| Crystal | Symmetry | Case | Functional | ⟨d(N–Mo)⟩ over 3 Mo neighbors of the defect N [angstrom] | ⟨d(F–Mo)⟩ over 2 Mo neighbors of the defect F [angstrom] | Total spin magnetic moment [μB] |
|---|---|---|---|---|---|---|
| 2H-moly disulfide | P63/mmc, #194 | (N_S–F_S) defect complex, 2H, expt. lattice constants, q = -1, Cs defect symmetry | DFT (r2SCAN) | 1.975 | 2.190 | 1 |